Computed values

Crystal	Case	Theory	Remark	E(+1/-1) − E_V, with E_V of InP [eV]	Trap depth below the InP conduction band edge, +1/-1 transition [eV]	E_t − E_v (+1/-1), a-Al2O3 [eV]	E_C − E_t (+1/-1, a-Al2O3) [eV]
interstitial H close to the interface of Al2O3 on the In-terminated (001) surface of InP	1.7 Å into the InP from interface 2, the lower cation-terminated (001) face of InP against Al2O3, bonded to 1 P at charge +1, bonded to 1 P at charge -1	hybrid DFT (HSE06)	one site in one model; one charge is only metastable; its depth differs with its charge; this method missed its lab check	1.42	-0.10	2.72	2.72